HSE06 ΔSCF on r2SCAN+rVV10 geometries run on In0.5Ga0.5As(110) (clean surface), surface As atom (bonded to Ga and As, and to Cl of the adsorbate; 0.1 Å above the adsorbate-free surface's top heavy atom) beside reacted ClF3 (split into Cl (on As and In), F (on Ga), F (on In) and F (on Ga and In)), surface coverage 0.69 nm⁻² (remark: its lab check passed, but had no case like this; the alloy is an ordered stand-in; its calibration, in a metal, may not carry over; other products may be lower; less sure, as electrons probably drifted into a level that the hole pulls down) finished: core-level As 3d5/2 binding energy (from the vacuum level of the adsorbate-free surface, calibrated to one measured line) = 47.10 eV